HSE06+D3 predicts that AuPS2 (space group Pm) (-1% biaxial strain in the (100) plane) (remark: without LO-TO splitting) has a top zone-centre optical mode of 615 cm^-1.